## amorphous HfO2 with 6.7 OH per 100 Å² of surface, acetic acid adsorbed, 1.19 nm² cell
transition-state theory on optB88-vdW//r²SCAN+rVV10 results
remark: not checked against measurements; one patch of a glass that a learned potential made
Arrhenius parameter Ea of molecular desorption at 250 °C: 1.22 eV
log10 of the rate constant for non-dissociative desorption in s⁻¹ at 150 °C: 3.0
log10 of the rate constant for non-dissociative desorption in s⁻¹ at 250 °C: 5.8
log10 of the rate constant for non-dissociative desorption in s⁻¹ at 350 °C: 7.7
log10 of the rate constant for non-dissociative desorption in s⁻¹ at 450 °C: 9.0

## TiN(001)/amorphous Al2O3/TiN(001) with an excess of 5.2 O atoms nm⁻², Al atom (bonded to 4 O at 1.75 to 1.92 Å; 2.8 Å from the defect's centre; 3.3 Å into the amorphous Al2O3 from the electrode's outer plane) at an O vacancy (1.9 Å into the amorphous Al2O3 from the electrode's outer plane) in a stack
PBEsol ΔSCF on r²SCAN geometries results
remark: atoms' shifts narrowly missed their lab check; one small model of the interface; the stack has a lower, rebuilt form; the shift's zero is unsure by a few tenths of an eV; the frozen core made Al's shifts 12% off in test molecules
Al 2p core-level shift relative to the mean binding energy 3 to 5.5 Å from the metal in defect-free amorphous Al2O3: 0.42 eV
Al 2p binding energy shift due to initial-state effects, taking as reference the mean line 3 to 5.5 Å from the metal in the defect-free amorphous Al2O3 layer: 0.47 eV
screening part of the Al 2p XPS chemical shift, measured from the mean line position 3–5.5 Å away from the metal in amorphous Al2O3 with the defect absent: -0.05 eV

## GaHfNi2 in Fm-3m, r2SCAN structure
LAK + Boltzmann transport with a constant mean free path results
remark: the same calculation in r2SCAN missed its lab check; the mean Hall coefficient's sign depends on the scattering that is assumed
295 K ordinary Hall coeff. (low field, − for electrons, + for holes): -0.035 ×10⁻¹⁰ m³/C

## Si(110) covered with hydrogen except at the reacting site, band of the bend of SiH bonded to three Si (4 modes per cell) at the reacting site before the step Cl* + H* → HCl(g) (at two bonded surface atoms (Si-Cl and Ge-H)), 1.3 nm² cell
r²SCAN+rVV10 results
lowest harmonic normal-mode frequency within the band: 609 cm^-1
harmonic vibrational frequency of the band's highest mode: 642 cm^-1

## 4H-silicon carbide in P63mc, N at an interstitial site (N_i), net spin 1 μB at charge 0 and 0 μB at charge -1, in a metastable form at charge 0
DFT (r2SCAN) results
remark: such values missed their lab check
relaxation energy in charge state 0, from the equilibrium geometry of charge state -1: 1.03 eV
SHR in charge state 0, from the geometry of charge state -1: 25
effective mode energy in charge state 0, one-dimensional 0/-1 configuration coordinate: 39 meV
relaxation energy in charge state -1, from the equilibrium geometry of charge state 0: 1.35 eV
SHR in charge state -1, from the geometry of charge state 0: 23
effective mode energy in charge state -1, one-dimensional 0/-1 configuration coordinate: 57 meV

## atomic chlorine adsorbed as a layer on Al/Sc-terminated Al3Sc(111), 1.16 nm² cell
optB88-vdW//rev-vdW-DF2 results
remark: not checked against measurements
E_f per adsorbate at 0.9 nm⁻² (average, referenced to Cl2(g)): -2.65 eV
E_f per adsorbate at 3.4 nm⁻² (average, referenced to Cl2(g)): -2.62 eV
E_f per adsorbate at 5.2 nm⁻² (average, referenced to Cl2(g)): -2.57 eV
E_f per adsorbate at 6.9 nm⁻² (average, referenced to Cl2(g)): -2.52 eV
E_f per adsorbate at 8.6 nm⁻² (average, referenced to Cl2(g)): -2.46 eV
E_f per adsorbate at 10.3 nm⁻² (average, referenced to Cl2(g)): -2.41 eV

## gas-phase reaction LaCp3(NCMe) → LaCp3 + MeCN, NCMe: acetonitrile
CCSD(T)//PBE0-D3(BJ) results
remark: not checked against measurements
reaction enthalpy for bond cleavage at 298 K: 67.5 kJ mol⁻¹

## aqueous equilibrium [WO3(OH)]⁻ + H3PO4 + H2O ⇌ [WO2(HPO4)(OH)(H2O)2]⁻, ligand, in any protonation state: phosphate
LC-ωPBE-D3(BJ)/SMD//B3LYP-D4 with no outer waters results
remark: not checked against measurements, and ωB97M-V/SMD's mean absolute error on binding constants is 8.1 log units
log_10 K (25 °C): 4.2

## interstitial-type H defect near the boundary of non-crystalline HfO2 on non-crystalline InGaZnO4, 0.3 Å into the amorphous HfO2 from interface 1, bonded to 1 O at charge +1, bonded to 1 In + 1 Zn at charge -1, Fermi level at the VBM of amorphous InGaZnO4, against H2 molecules
HISS results
remark: one site in one model; not checked against measurements
E_f (q = +1): -3.93 eV
E_f (q = 0): 2.90 eV

## gas-phase negative ion formation via e⁻ + WHCl5 → WCl5⁻ + H
r²SCAN-D4//ωB97X-D3(BJ) results
remark: not checked against measurements
thermodynamic threshold energy at 0 K: -1.68 eV

## amorphous In-Zn oxide (In:Zn = 1:2), In atom (bonded to 6 O; 3.40 Å from the defect) at interstitial H (charge -1; as a hydroxyl; nearest metals Zn at 2.3 Å, Zn at 2.4 Å, Zn at 2.5 Å, In at 2.8 Å and Zn at 3.0 Å)
LAK on r²SCAN geometries results
remark: such values missed their lab check, which had only other elements; a learned potential made the glass; metals trap two of the electrons, and in HSE06 such forms are almost never as stable as charge +1
C_Q(¹¹⁵In): 265 MHz

## the bcc W(001) / 8.3 F atoms per nm² / bcc W(001) junction, listed from the bottom up, close-packed rows parallel
DFT (r2SCAN) results
remark: an idealized interface
mean Bader net charge q of the F atoms in the interfacial layer: -0.74 e
nearest-neighbor F-W distance (shortest): 2.02 Å

## In/Sb-substituted TiO2 with the α-PbO2 crystal structure (2 Ti-site In and 2 Ti-site Sb per 8 f.u.), lowest arrangement found, stress-free
DFT-PBEsol results
remark: the same calculation in r2SCAN+rVV10 missed its lab check; these methods wrongly put other TiO2 phases below rutile; the α-PbO2-type cell's phonons weren't tested
total energy referenced to the rutile polymorph: -57.0 meV per formula unit

## amorphous TiO2 with 4.1 OH per 100 Å² of surface, reaction MoCl5 → MoCl4* + Cl* at a full inhibitor layer of 3-hexyne (bound by hexyne + H* → C6H11*; 2.7 per nm²), less one molecule per cell,, 1.46 nm² cell, gas at 10 Pa
transition-state theory on r²SCAN+rVV10 results
remark: not checked against measurements; an unconfirmed saddle; one patch of a glass that a learned potential made; the product can fall back, so it assumes a further step that takes 1 s; with estimated vibrations
log10 of the site-normalised net rate (s⁻¹) at 250 °C, parallel reactions not considered: -2.2
log10 of the site-normalised net rate (s⁻¹) at 400 °C, parallel reactions not considered: -4.0
log10 of the site-normalised net rate (s⁻¹) at 550 °C, parallel reactions not considered: -5.8

## SiBr2Cl2 adsorbed on Si-terminated TiSi(210) (axes b < c < a)
r²SCAN+rVV10//rev-vdW-DF2 results
remark: the same calculation in rev-vdW-DF2 missed its lab check
energy of adsorption (negative = exothermic): -0.72 eV
formation energy w.r.t. HCl(g) + SiH4(g) + HBr(g) + H2(g): -3.93 eV

## 4H-SiC (P63mc) doped with 7.6×10²⁰ cm⁻³ Ge (1.56% of the C sublattice), periodic array of neutral dopants, site beside 4 Si (quasi-cubic), at the undoped r2SCAN lattice, site symmetry 3m, no spin-orbit coupling
HSE06 on r²SCAN geometries results
remark: not checked against measurements; another form is close in energy, and other methods may prefer it; the valence band edge is ill-defined
calculated mean energy of the Ge p level in the gap (above the valence band edge): 0.020 eV
calculated bottom of the Ge p level in the gap (above the valence band edge): -0.10 eV
calculated top of the Ge p level in the gap (above the valence band edge): 0.12 eV
in-gap Ge p-level filling: 100 %
share on Ge of the Ge p level in the gap: 26 %

## reaction in water in which the HO2⁻ anion oxidizes the Ge–H bond of the Ge cluster model GeH(GeH3)2-H, 4 further explicit waters, etchant at 1 mol/L, one-step oxidation
ωB97M-V/C-PCM//B3LYP-D4 results
remark: this method missed its lab check; probably too high, as this functional overestimates saddles with a long O-O bond
Gibbs free energy of the transition state (Ge–O and H–O formation, Ge–H and O–O cleavage) relative to the separated reactants at 25 °C: 143.7 kJ mol⁻¹

## aluminum nitride, S at an interstitial site (S_i), in the lowest form on its migration path
DFT (r2SCAN) results
remark: not checked against measurements
defect relaxation volume for q = 0: 19.0 Å^3

## reaction Hf(HN(CH3)2)N* → HfN* + HN(CH3)2* on Hf/N-terminated HfN(100)
optB88-vdW//rev-vdW-DF2 results
remark: the same calculation in rev-vdW-DF2 missed its lab check; the program warned about an electronic state
forward activation barrier from the adsorbed reactant: 0.73 eV

## reaction H2O2 + SiF(OH)3 → HF + Si(OH)3(OOH) in aqueous solution, undissociated molecules at 1 mol/L in pure water, no explicit solvent
ωB97M-V/C-PCM//B3LYP-D4 results
remark: checked against only a few measurements
ΔG_rxn at 25 °C: 54.6 kJ mol⁻¹

## the gas-phase reaction Si(nPr)(OMe)3 + NH3 → Si(nPr)(NH2)(OMe)2 + MeOH
transition-state theory on PBE0-D3(BJ) results
remark: not checked against measurements; the barrier from the reactants' complex may be much higher
log10 of the rate per molecule in s⁻¹ at a co-reactant partial pressure of 100 Pa and 200 °C: -11.1
log10 of the rate per molecule in s⁻¹ at a co-reactant partial pressure of 100 Pa and 300 °C: -8.8
log10 of the rate per molecule in s⁻¹ at a co-reactant partial pressure of 100 Pa and 400 °C: -7.2

## the gas-phase dissociation In(C5Me5)⁺ → In⁺ + C5Me5
ωB97M-V//ωB97X-D3(BJ) results
remark: not checked against measurements
dissociation energy at 0 K: 1.72 eV

## AlRe2 in I4/mmm, missing Re atom (VRe)
RPBE + transition-state theory with an assumed prefactor results
remark: the same calculation in r2SCAN missed its lab check on diffusion in compounds; the path's top is no true saddle, so the barrier is a little low
base-10 logarithm of the point-defect diffusivity (cm²/s) at 300 °C for migration within the basal plane: -18.6

## gas-phase dissociative electron attachment e⁻ + Se(NMe2)(OH) → Se(OH) + NMe2⁻
PBE0-D3(BJ)//ωB97X-D3(BJ) results
remark: not checked against measurements
thermodynamic threshold energy at 0 K: 1.78 eV